Calculated properties

At the r²SCAN level, ordered Ga0.75Al0.25P [I-42m] (at a temperature of 300 K) shows an a-axis phonon thermal conductivity κph of 56 W/mK, a κL,b of 56 W/mK and a lattice thermal conductivity along the c axis of 57 W/mK.

According to r²SCAN+rVV10, GeSi2Se6 [C2/c] (at 600 K) has a phononic part of the thermal conductivity of 0.94 W/mK, an isotopically pure κph of 0.95 W/mK, a lattice thermal conductivity of a polycrystal with 100 nm grains of 0.79 W/mK, a lattice thermal diffusivity of 0.61 mm²/s, a CV/V of 1.55 MJ/(m³ K) and a heat-capacity-weighted anharmonic linewidth-to-frequency ratio in percent of 3.6.